Calculated properties

AlAsS2Se2 (P-4), +1% uniaxial strain along [110] | HSE06@PBE | calculated direct gap E$_g$,dir 1.960 eV